Computed values

1. a free-standing (100) film of 6 cation layers cut from polar orthorhombic (Pca21) ZrO2, polar axis c, with 1 × (O added as a peroxide) on each face per 26 Å² cell: one-shot HSE06 on r²SCAN+rVV10 orbitals and geometries (remark: not checked against measurements; it may have no barrier to the lower form; only metastable; the k-mesh can miss a band edge) mean ionization potential (IP) of the top and bottom surfaces 8.19 eV, electron affinity averaged over both surfaces 2.78 eV, computed VBM–CBM gap (counting any surface states) 5.4 eV
2. the reaction Ta(CH3)2(NH3)Cl2* → Ta(CH3)2Cl2* + NH3* on N-terminated ε-TaN(10-11): harmonic transition-state theory on RPBE//rev-vdW-DF2 (remark: a stray imaginary mode, so a lower structure may lie near) base-10 logarithm of the forward reaction rate constant in s⁻¹ at 200 °C 5.4, base-10 logarithm of the forward reaction rate constant in s⁻¹ at 300 °C 6.9, base-10 logarithm of the forward reaction rate constant in s⁻¹ at 400 °C 7.9, 300 °C reverse rate constant per site at unit coverages, log10(k/s⁻¹) 1.8
3. BaZrO$_3$ with the perovskite structure, (001) film at +3% biaxial strain, space group Ima2, pseudocubic axes a ≤ b: PBEsol on r²SCAN+rVV10 geometries (remark: not checked against measurements; its symmetry isn't settled) a-axis Born effective charge averaged over the O atoms -2.89 e, average Z*$_{bb}$(O) -2.89 e, mean O Born charge Z* parallel to the c axis -3.05 e
4. substrate-free HfO$_2$ film with a thickness of 8 cation layers, cut parallel to the (110) plane of the polar Pca21 crystal, polar axis along c, 3 H$_2$O adsorbed on each surface per 36 Å² cell: LDA on r²SCAN+rVV10 geometries (remark: not checked against measurements; sensitive to the arrangement of H) absolute difference in E$_{vac}$ between the top and bottom surfaces 0.01 eV